Within r2SCAN+rVV10, monoclinic Nb₃Te₄S₂ (space group C2/m, no. 12) is found to have a formation energy per atom of -0.8 eV atom⁻¹.

Ba2GeP2 (space group P21/c) was studied in r2SCAN+rVV10, where its formation energy per atom equals -1.1 eV atom⁻¹.

Within r2SCAN, tetragonal LuThRh₈B₈ (space group P4̄m2, no. 115) is found to have a formation energy per atom of -0.6 eV atom⁻¹.

In experiments on Co (face-centered cubic, Fm-3m), the formation enthalpy is 0.11 kcal/mol (298 K, relative to hexagonal Co). Co (space group Im-3m) was studied in r2SCAN, where its formation energy per atom equals 0.0 eV atom⁻¹.

triclinic BaCa₇Nb₈O₂₄(O₂)₄ (space group P1, no. 1) was studied in r2SCAN, where its formation energy per atom equals -2.9 eV atom⁻¹.

Within r2SCAN, orthorhombic TaSi (space group Pnma, no. 62) is found to have a formation energy per atom of -0.4 eV atom⁻¹.

Within r2SCAN, tetragonal gadolinium(III) arsenate (GdAsO₄) (space group I4₁/a, no. 88) is found to have a formation energy per atom of -2.6 eV atom⁻¹.

Fe3CoAl (space group R-3m) was studied in r2SCAN, where its formation energy per atom equals -0.2 eV atom⁻¹.